| Crystal | Space group | Method | Maximum local moment m_max [μB] | Spontaneous magnetization [T] | Energy by which FM order is favored over the best competing order [meV per magnetic atom] |
|---|---|---|---|---|---|
| hexagonal MgV₂Se₃ | P6̄m2 | r2SCAN+rVV10 | 2.41 | 0.00 | -202 |
| monoclinic Li₈Mn₃Si₄O₁₅ | Cm | r2SCAN+U | 3.88 | 0.00 | -182 |